Calculated properties

r2SCAN run on BaSn2O3 (Pca21), P substituting for O (site 2 of 3), 1 in 12 finished: a = 10.09 angstrom, cell length b = 8.601 angstrom, lattice parameter c = 5.921 angstrom, average of the 2 shortest interatomic distances from the doping site = 2.485 angstrom, atomic volume change ΔΩ/Ω0 = 4.904 %
rVV10 run on GeFCl (P1) finished: a = 4.447 angstrom, cell length b = 5.408 angstrom, lattice parameter c = 6.021 angstrom
PBEsol run on TiCu3O4 (Cm) finished: D(E) averaged from about 0.4 eV below to about 0.4 eV above EF = 0.497 states/eV per atom
PBEsol run on Sc4As2SeS (P2/m), neutral vacant As site (site 1 of 2), periodic cell with 32 atoms finished: D(E) averaged from about 0.4 eV below to about 0.4 eV above EF = 0.435 states/eV per atom
PBEsol run on Ti6PtAu (Pm-3), Cu substituting for Au, 1 in 4 finished: D(E) averaged from about 0.4 eV below to about 0.4 eV above EF = 1.167 states/eV per atom
BEEF-vdW run on CoPd2 (Immm) finished: polycrystalline Poisson's ratio ν (Hill average) = 0.318, longitudinal acoustic velocity (polycrystalline average) = 4.824 km/s, speed of sound (shear waves, polycrystal) = 2.493 km/s, elastic Debye temperature θD = 341.8 K
HSEsol run on GeSi3 (P-4m2) finished: calculated bandgap energy = 0.99 eV
r2SCAN run on BaVS3 (C222_1) finished: net magnetization = 0.19 μB/atom